Computed values

At the hybrid DFT (HSE06) level, Sc2Ru3Co (R-3m) (uniaxially strained by -1% along [0001]) shows a calculated electronic band gap of 0.00 eV.

According to r²SCAN+D3(BJ), C18H15BrF3NO (P1) has an electron band mass of 2.11 m₀.